Calculated properties

Calculations on Hf2VPtSi4 [Pm] (-1% uniaxial strain along [100]) with PET-MAD-S 1.6 (machine-learned potential) yield a volume of 15.7 Å^3/atom. Calculations on CoNiO₂ [R-3m] (in the PdCoO₂ lattice) with GGA-PBE yield a net magnetic moment μ of 0.18 Bohr magnetons per atom. Calculations on Ge₂PbSn [P-4m2] (uniaxial [100] strain of +1.5%) with GGA-PBE yield a volume of 31.9 Å^3/atom. With GGA-PBEsol, we obtain for Al₄GaInN₆ [Cm] (uniaxial [100] strain of -0.75%) a volume of 11.3 Å^3/atom. With MACE-MPA-0+D3(BJ) (machine-learned potential), we obtain for ordered Ge₁.₅Si₁.₅N₄ [R3] (biaxially strained by -1.5% in the (0001) plane) an energy relative to the unstrained structure of 7.405 meV/atom and an avg. in-plane stress (+ = tension) of -7.639 GPa. Calculations on As₂IrMg [R3m] with PET-OMAD-S (machine-learned potential) yield a formation energy of 0.07 eV atom⁻¹. Calculations on In₂NP [P3m1] with GGA-PBE (remark: without LO-TO splitting) yield a highest-frequency Γ mode without LO–TO splitting of 467 cm^-1. With GGA-PBE, we obtain for L12 Au3Ni [Pm-3m] a ⟨vF⟩ of 4.368 10⁵ m/s. Calculations on Ba₄O₁₂SnZr₃ [P4/mmm] (biaxially strained by -1% in the (001) plane) with GGA-PBEsol yield a unit-cell parameter a of 4.131 Å, a cell parameter along the c axis of 16.70 Å, a theoretical density of 6.603 g/cm^3, a mean distance to the closest neighbouring atom of 2.236 Å, a shortest Ba nearest-neighbour distance of 2.907 Å and a distance from Ba to its farthest first-shell neighbor of 2.957 Å. With GGA-PBE, we obtain for Pd₅Zn₅Zr₂ [Cm] a formation energy of -0.41 eV atom⁻¹. With GGA-PBEsol, we obtain for Ge₄NiPd₃ [Pm] a unit-cell parameter a of 5.621 Å, a lattice constant b of 3.544 Å, a cell parameter along the c axis of 6.096 Å, a theoretical density of 9.139 g/cm^3, a mean distance to the closest neighbouring atom of 2.437 Å and a β angle of the conventional unit cell of 90.10 °. With GGA-PBE, we obtain for Pb2ZrSnO6 [Pmm2] a mh* (harmonic average over directions) of 0.609 m₀.